| Crystal | Space group | System | Functional | Remark | Result |
|---|---|---|---|---|---|
| alpha-Al2O3 | R-3c | C on O's site next to C on O's site, charge -2 | DFT-r2SCAN | such values missed their lab check, which had only other elements | Al 2p XPS binding energy shift from the pristine host (initial-state approximation, one atom 1.6 Å away from the defect center) -2.51 eV; Al 2p XPS binding energy shift from the pristine host (initial-state approximation, one atom 2.2 Å away from the defect center) -1.81 eV; aluminum 2p initial-state core-level shift (CLS) in binding energy with respect to the pristine crystal, for the one atom with the lower value among 2 inequivalent types 2.3 Å from the center of the defect -1.78 eV; initial-state ΔEB(Al 2p) w.r.t. perfect crystal (one atom at r = 2.3 Å from defect center, higher-valued of 2 site types at this r) -1.69 eV; Al 2p XPS binding energy shift from the pristine host (initial-state approximation, one atom 2.4 Å away from the defect center) -1.50 eV; Al 2p XPS binding energy shift from the pristine host (initial-state approximation, one atom 2.6 Å away from the defect center) -1.45 eV |
| 2H-AlN | - | Si_Al, net charge -1 e | DFT-r2SCAN | such values missed their lab check, which had only other elements | Al 2p XPS binding energy shift from the pristine host (initial-state approximation, one atom 4.8 Å away from the defect center) -0.62 eV |